DFT results

4H-SiC, Mo dopant on a Si site (MoSi), 4H polytype, charge 0, spin 1, on the quasi-cubic site of Si, about C3v symmetry, nucleus: Mo with 4 C at 2.02 to 2.07 Å, part of the defect and with the most spin | HSE06 | net spin on the atom (in its Voronoi cell): 1.571 electrons | net s spin on the atom (in its PAW sphere): 0.009 electrons | net p spin on the atom (in its PAW sphere): -0.007 electrons | net d spin on the atom (in its PAW sphere): 1.365 electrons
o-HfO2 (Pca2_1), Zr dopant on a Hf site adjacent to a Ti dopant on a Hf site (ZrHf–TiHf), charge -2, spin 1, about C1 symmetry, nucleus: O with 1 Zr at 2.03 Å, 1 Hf at 2.04 Å and 1 Ti at 2.15 Å, 2.15 Å from the atom with the most spin | r2SCAN on HSE06 geometries (remark: the electron may be partly the host's own) | net spin on the atom (in its Voronoi cell): 0.030 electrons
ordered Hf0.5Zr0.5O2 (Pc), O monovacancy adjacent to a La dopant on a Hf site (VO–LaHf), polar orthorhombic phase, Hf and Zr in alternate (001) planes, charge 0, spin 1/2, on the O site with 2 Hf and 1 Zr at a mean 2.11 Å, about C1 symmetry, nucleus: La with 7 O at 2.30 to 2.82 Å, part of the defect, 3.7 Å from the atom with the most spin | r2SCAN on HSE06 geometries | net spin on the atom (in its Voronoi cell): 0.195 electrons
diamond cubic Si (Fd-3m), Bi-vacancy complex (VSi–BiSi), charge +1, spin 1, about Cs symmetry, nucleus: Si with 4 Si at 2.35 to 2.36 Å, 3.82 Å from the atom with the most spin, mean of 4 alike | PBEsol on HSE06 geometries (remark: the ground state is unsure; not a gapped ground state in this method) | net spin on the atom (in its Voronoi cell): 0.028 electrons